First-principles data

HISS run on La4Y2SnSiC2 (space group I4/mmm) finished: calculated bandgap energy = 0.00 eV
DFT-HSE06 run on monoclinic S2 Sc1 Y1 (space group Cm, no. 8) finished: calculated bandgap energy = 0.00 eV
evGW0@PBEsol run on Na2PbCdCl6 (space group R3), +0.5% uniaxial strain along [1-100] finished: calculated bandgap energy = 5.56 eV
DFT-r2SCAN run on trigonal Ba1 Be1 H1 P1 (space group P3m1, no. 156) finished: calculated bandgap energy = 1.74 eV
DFT-HSE06 run on monoclinic Cu3 Ga1 In2 Te6 (space group Cm, no. 8) finished: calculated bandgap energy = 0.00 eV
PBEsol+DMFT run on orthorhombic C3 Ge1 Sn1 V3 (space group Amm2, no. 38) finished: calculated bandgap energy = 0.00 eV
mBEEF run on cubic Cd1 Cl6 Cs2 Sr1 (space group Fm-3m, no. 225), ε_biax = +1.6% in the (110) plane, all other strains zero finished: calculated bandgap energy = 4.77 eV
DFT-HSE06 run on zinc blende Si0.5Ge0.5, uniaxial ε_[001] = +3.6%, ε⊥ = 0 finished: calculated bandgap energy = 0.94 eV [measured: Si0.5Ge0.5 (alloy, amorphous): optical gap 1.45 eV (film, hydrogenated a-Si,Ge:H, about 50 at.% Ge, glow discharge, Tauc plot)]
DFT-HSE06 run on orthorhombic ordered Sn0.5Ge0.5 (space group Pmma, no. 51), under 4 GPa pressure finished: calculated bandgap energy = 0.00 eV
DFT (LDA) run on triclinic P3 Si2 Sn1 (space group P1, no. 1) finished: calculated bandgap energy = 0.17 eV
HISS run on Cu4Si (space group I4/m), +1.5% uniaxial strain along [001] finished: calculated bandgap energy = 0.00 eV
PBE0 run on half-Heusler TiIrAs, ε_biax = +1% in the (001) plane, all other strains zero finished: calculated bandgap energy = 2.04 eV
HSE06+D3 run on trigonal ordered SbSeBr0.25Cl0.75 (space group P3m1, no. 156) finished: calculated bandgap energy = 1.51 eV
evGW0@r2SCAN run on Cs2AlH5 (space group P4/mmm) finished: calculated bandgap energy = 4.60 eV
DFT-r2SCAN run on orthorhombic Mo1 Ni1 (space group Pmma, no. 51), +2.25% [001]/[100] shear strain finished: calculated bandgap energy = 0.00 eV
HISS run on monoclinic Mo1 Na2 O2 Se2 (space group C2/c, no. 15) (remark: doubtful: it relaxed to a cell whose proportions differ from the given one's by over 8%) finished: calculated bandgap energy = 2.64 eV